Calculations on tantalum nitride (P6$_3$/mmc) with DFT-r2SCAN yield a compression modulus of 359 GPa. In the lab, TaN (phase not stated) shows a bulk modulus of 288 GPa.
With EAM (force field), we obtain for AgAuAl (R3m) (remark: doubtful: it relaxed to a cell whose proportions differ from the given one's by over 8%) a compression modulus of 117 GPa.